- free-standing (112) slab of tetragonal (P42/nmc) HfO$_2$ with 8 cation layers, top and bottom surfaces each with 2 H$_2$O added per 36 Å², Miller indices of the 3.6 × 3.6 × 5.2 Å cell: r2SCAN+rVV10 (remark: not checked against measurements; it may have no barrier to the lower form; sensitive to the arrangement of H; only metastable; the k-mesh can miss a band edge) ionisation potential averaged over the two faces 5.79 eV, mean of the top- and bottom-surface EAs 1.26 eV, calculated electronic band gap (counting any surface states) 4.5 eV
- free-standing (100) slab of antipolar orthorhombic (Pbca) ZrO$_2$ with 8 cation layers, Miller indices referred to a 10.1 × 5.3 × 5.1 Å cell, clean surface: r2SCAN+rVV10 (remark: not checked against measurements; the k-mesh can miss a band edge) ionisation potential averaged over the two faces 7.39 eV, mean of the top- and bottom-surface EAs 3.33 eV, calculated electronic band gap (counting any surface states) 4.1 eV
- a free-standing (100) film of 6 cation layers cut from polar orthorhombic (Pca21) Hf0.5Zr0.5O2, polar axis c, Hf and Zr in alternate planes, 1×2 cell, bare: HSE06 on r2SCAN+rVV10 geometries (remark: this method missed its lab check; the k-mesh can miss a band edge) IE from the bulk valence band edge (P⁺ face) 8.53 eV, bulk-based ionization potential (IP) of the negative polar face 8.72 eV